First-principles data

| Formula | Space group | Case | Functional | Remark | Result |
|---|---|---|---|---|---|
| Si(100)-(2×1) slab with one OH at the same end of every dimer in a row and one H at the opposite end | - | O atom (bonded to Mo; one of 2 alike) of intact adsorbed MoO2Cl2, areal coverage of 0.85 per square nanometer | r²SCAN ΔSCF on r²SCAN+rVV10 geometries | not checked against measurements; at best metastable, as a reacted form is lower | initial-state term of ΔEB(O 1s) relative to O attached to Mo in MoO2Cl2 gas -0.62 eV |
| a-HfO2 functionalized with OH at 6.7 groups/nm² | - | O atom (bonded to Mo) of intact adsorbed MoOCl4, areal coverage of 0.84 per square nanometer | r²SCAN ΔSCF on r²SCAN+rVV10 geometries | its lab check passed, but had no case like this; one small patch, and a learned potential made the glass; at best metastable, as a reacted form is lower; a bond of the surface opens | O 1s CLS in the initial-state approximation, relative to the substrate peak 2.56 eV |
| InGaZnO4 | P2/m | Ag on Ga's site, Ga and Zn ordered in rows, charge 0, atom: O with 1 Ga at 1.95 Å, 1 Ag at 2.02 Å and 2 Zn at 2.06 Å, 2.0 Å from the defect | r²SCAN ΔSCF | such values missed their lab check | initial-state O 1s binding-energy shift with respect to the corresponding site in the pristine crystal 1.10 eV |
| bare Ru(0001) surface | - | O atom (bonded to C and Si, and to Ru of the surface; one of 3 alike) of intact adsorbed Si(OEt)4, areal coverage of 0.99 per square nanometer | r²SCAN ΔSCF on r²SCAN+rVV10 geometries | not checked against measurements | initial-state part of the O 1s shift (relative to O bonded to C and Si in gaseous Si(OEt)4, after adding the adsorbate-free surface's work function) 3.09 eV |